Simulation summary

| compound | symmetry | case | method | result |
|---|---|---|---|---|
| bcc Fe | Im-3m, #229 | -2% biaxial strain in the (001) plane | PET-OMat-S (machine-learned potential) | ΔE vs. the undeformed cell 6.144 meV/atom; direction-averaged in-plane stress σ<sub>ip</sub> (positive for tension) -4.371 GPa |
| BaNCSCl | P2<sub>1</sub>/m, #11 | +1.5% uniaxial strain along [010] | PBEsol | ΔE vs. the undeformed cell 0.480 meV/atom; uniaxial stress (tension positive) 0.468 GPa |
| Ba2TiSnO6 | P4/mmm | -1% biaxial strain in the (001) plane | PET-OMat-S (machine-learned potential) | ΔE vs. the undeformed cell 2.505 meV/atom; direction-averaged in-plane stress σ<sub>ip</sub> (positive for tension) -2.952 GPa |
| Ag<sub>12</sub>Sn<sub>3</sub>Sb | Pmm2, #25 | -4.5% uniaxial strain along [100] | MACE-MPA-0 (machine-learned potential) | ΔE vs. the undeformed cell 6.778 meV/atom; uniaxial stress (tension positive) -2.513 GPa |
| Be<sub>2</sub>Ir<sub>4</sub>GaAl | R-3m, #166 | +1.6% biaxial strain in the (0001) plane | PET-OMat-S (machine-learned potential) | ΔE vs. the undeformed cell 7.513 meV/atom; direction-averaged in-plane stress σ<sub>ip</sub> (positive for tension) 5.884 GPa |
| w-BN | P6<sub>3</sub>mc, #186 | +0.8% biaxial strain in the (10-10) plane | revPBE | ΔE vs. the undeformed cell 2.429 meV/atom; direction-averaged in-plane stress σ<sub>ip</sub> (positive for tension) 7.937 GPa |
| La<sub>2</sub>CoAlO<sub>6</sub> | P4/mmm, #123 | -1% biaxial strain in the (100) plane | PBE | ΔE vs. the undeformed cell 3.012 meV/atom; direction-averaged in-plane stress σ<sub>ip</sub> (positive for tension) -4.157 GPa |
| W<sub>3</sub>MoGe<sub>3</sub>Si<sub>5</sub> | P4mm, #99 | +2.4% biaxial strain in the (001) plane, other dimensions held | PET-OMAD-S (machine-learned potential) | ΔE vs. the undeformed cell 22.63 meV/atom; direction-averaged in-plane stress σ<sub>ip</sub> (positive for tension) 10.29 GPa |
| CdMgZn2Te4 | Pmm2 | +4.5% uniaxial strain along [010], other dimensions held | PBE | ΔE vs. the undeformed cell 11.74 meV/atom; uniaxial stress (tension positive) 2.595 GPa |
| BaCaAu<sub>2</sub>Si<sub>2</sub> | Pmm2, #25 | -1.5% uniaxial strain along [001] | PET-OMAD-S (machine-learned potential) | ΔE vs. the undeformed cell 1.348 meV/atom; uniaxial stress (tension positive) -1.255 GPa |
| InGaAsSb | Pmm2, #25 | -1.2% uniaxial strain along [100] | LDA | ΔE vs. the undeformed cell 1.001 meV/atom; uniaxial stress (tension positive) -0.964 GPa |
| SiGe | P3m1 | -0.5% uniaxial strain along [1-100] | GFN1-xTB (tight binding) | ΔE vs. the undeformed cell 0.193 meV/atom; uniaxial stress (tension positive) -0.537 GPa |